| Crystal | Symmetry | Theory | Atomic volume [Å3/atom] |
|---|---|---|---|
| MoPt | #123 | r2SCAN meta-GGA | 15.2 |